{"formula": "amorphous In-Ga-Zn oxide (In:Ga:Zn = 3:1:2)", "case": "In atom (neighbours O at 2.18, 2.19, 2.20, 2.26 and 2.38 Å; H at 1.79 Å; nearest metal Zn at 3.04 Å; 1.79 Å from the defect) at an O vacancy holding one H (charge +1; as H on metal; the missing O was bonded to 3 In; nearest metals In at 2.0 Å, In at 2.3 Å, In at 2.5 Å, Zn at 3.6 Å and In at 3.7 Å)", "xc": "HSE06 on r2SCAN geometries", "remark": "such values missed their lab check, which had only other elements; a learned potential made the glass", "quadrupole coupling C_Q of ¹¹⁵In [MHz]": -304, "field-gradient asymmetry η": 0.56}